Formula  Symmetry  System  Method  Remark  Result  lab value
lanthanum yttrium oxide  P3m1, No. 156  -  HSE06@PBE  doubtful  calculated smallest direct gap 5.917 eV  -
rock-salt InN  Fm-3m  -  LDA  doubtful: so small a gap may close between the k-points  calculated band gap 0.03 eV  InN (wurtzite, P63mc): band gap 0.7 eV (298 K, approximate)
hafnium titanate  Pmn21, No. 31  uniaxial strain ∥ [010]: +1.5%  PBEsol  -  volume 18.6 Å³ per atom  -
TaWSi2C4  P3m1, No. 156  (0001) in-plane biaxial strain of -0.8%  r²SCAN  -  strain normal to the (0001) plane 0.455 %  -
zinc-blende CdS  F-43m  +2% biaxial strain in the (001) plane  PBE+D4  -  calculated smallest direct gap 0.931 eV  unstrained CdS (sphalerite, F-43m): band gap 2.4 eV
InGaAl4N6  Cm, No. 8  (010) in-plane biaxial strain of -1%  PBE  -  electron effective mass 0.25 electron masses  -
YCo4B  P6/mmm, No. 191  non-spin-polarized  revPBE  -  density of states within about 0.4 eV of the Fermi level 1.484 states/eV per atom  -
Pb3SnTe4  P4/mmm, No. 123  +2.4% (001) biaxial strain, out-of-plane dimension fixed  AM05  doubtful  energy relative to the unstrained cell 14.23 meV/atom  -
Ge3C  P-4m2, No. 115  -  GFN1-xTB (tight binding)  -  shear modulus (Hill average) 46.76 GPa; Young's modulus (Hill average) 120.6 GPa; elastic constant C11 163.7 GPa; elastic constant C12 56.89 GPa; elastic constant C13 66.78 GPa; elastic constant C33 152.1 GPa  -
MgLaYO4  I4mm  -  MS2  -  volume 12.7 Å³ per atom  -
ZrTi2  I4/mmm, No. 139  -  PBEsol  -  density 5.617 g/cm³; mean distance to the nearest neighbour 2.797 Å; lattice constant a 3.450 Å; lattice constant c 9.289 Å; mean distance from the Ti site to its 13 nearest neighbours 3.041 Å  -
Ti2Sn2S5Te3  Pm  +2.4% biaxial strain in the (001) plane  PBE+D3(BJ)  -  lattice constant a 6.646 Å; lattice constant b 3.709 Å; lattice constant c 11.84 Å; density 4.985 g/cm³; mean distance to the nearest neighbour 2.571 Å; shortest distance from Ti to its first shell of neighbours 2.374 Å  -
corundum-type titanium(III) oxide  -  -  PBE  doubtful  density of states within about 0.2 eV of the Fermi level 0.417 states/eV per atom  -
GeTiO3  Pm-3m  -  PBE  doubtful  electron effective mass 0.29 electron masses  -
HfZrS3Se  P3m1  -  PBE+D3(BJ)  without LO-TO splitting  highest zone-center phonon 331 cm⁻¹  -
germanium carbide  R-3m, No. 166  using the SiC cell parameters  PBE  without LO-TO splitting  highest zone-center phonon 1036 cm⁻¹  -